{"formula": "ionization of [RuO(O2)(OH)2(H2O)] in water to its conjugate base [RuO(O2)(OH)3]⁻ and H⁺", "case": "ligand, in any protonation state: peroxide", "xc": "PBE0-D3(BJ)/SMD//B3LYP-D4 with 12 explicit outer waters", "remark": "the same calculation in ωB97M-V/SMD missed its lab check; the method's mean absolute error on like measurements is 2.2 log units; a ligand is largely a radical, so the oxidation state is only formal", "pKa at 25 °C": 8.5}
{"formula": "cubic rocksalt (B1) Al0.83Sc0.17N with 8.33% gadolinium substitution on the cation sublattice", "case": "unstressed, disorder represented by a single Al36Sc8Gd4N48 quasirandom cell", "xc": "r2SCAN+rVV10", "mean Bader charge of Al [e]": 2.52, "mean Bader charge of Sc [e]": 1.89, "mean Bader charge of Gd [e]": 1.87, "mean Bader charge of N [e]": -2.36}
{"formula": "α-quartz silica", "sg": "No. 154", "case": "Au interstitial, lowest-energy configuration for each charge state", "xc": "DFT (r2SCAN)", "remark": "not checked against measurements", "relaxation volume (charge +1, Fermi level at the valence band top) [Å³]": 21.4, "relaxation volume (charge +1, Fermi level at the conduction band bottom) [Å³]": 36.3, "slope of the formation energy with tensile biaxial strain in the (001) plane (charge +1, Fermi level at the valence band top) [meV/%]": -100, "slope of the formation energy with tensile strain under uniaxial stress along [100] (charge +1, Fermi level at the valence band top, minimum over orientations) [meV/%]": -52, "slope of the formation energy with tensile strain under uniaxial stress along [100] (charge +1, Fermi level at the valence band top, maximum over orientations) [meV/%]": -21}
{"formula": "wurtzite AlN with 12.5% Ca and 12.5% Sn on the cation sublattice", "case": "unstressed, disorder represented by a single Al36Ca6Sn6N48 quasirandom cell", "xc": "r2SCAN+rVV10", "remark": "this method missed its lab check", "electromechanical coupling kt² [%]": 7.9}
{"formula": "Ti(CH3C(CH2)CH3)Br3 on Al-terminated Al3Ti(110)", "xc": "RPBE//rev-vdW-DF2", "remark": "the same calculation in rev-vdW-DF2 missed its lab check; some starts fell apart, so it may be short-lived", "formation energy (against Ti(s), HBr(g), CH4(g) and H2(g)) [eV]": -0.29}
{"formula": "Si", "sg": "Fd-3m", "case": "in shear on (001) along [100], other stresses relaxed", "xc": "DFT (PBEsol)", "remark": "the same calculation in r2SCAN missed its lab check; in r2SCAN an instability sets in before the peak", "ideal shear strength (first peak of the true stress) [GPa]": 11.0}
{"formula": "thermal AB-cycle ALD of RuAl (A = RuH2(PF3)4, B = AlH(CH3)2) on Al-terminated RuAl(100)", "case": "doses: 10 Pa for 2 s then 100 Pa for 10 s, with 5 s purges", "xc": "a mean-field microkinetic model on optB88-vdW//rev-vdW-DF2 (worse than guessing on published processes)", "remark": "this model missed its lab check; growth from the precursor alone may be false; the cycles deposit an excess of the co-reactant's metal, off the film's composition, with solid AlP favoured; the co-reactant alone keeps depositing its own metal", "net Al growth per cycle (400 °C) [atoms/nm²]": 190, "net Ru growth per cycle (400 °C) [atoms/nm²]": 0.27}
{"formula": "single Ta atom on freestanding 1H-phase MoSe2 monolayer with two Se vacancies on opposite faces at nearest sites", "case": "at the highest point of the minimum-energy path through the sheet", "xc": "r2SCAN+rVV10", "deformation energy of the sheet [eV]": 5.78}